DFT results

elpasolite cesium silver antimony chloride, +1% (110) biaxial strain by r²SCAN (remark: doubtful) -> mean electron mass 0.36 m_e
BiNaNH [R3m, no. 160] by rev-vdW-DF2 -> mean electron mass 0.60 m_e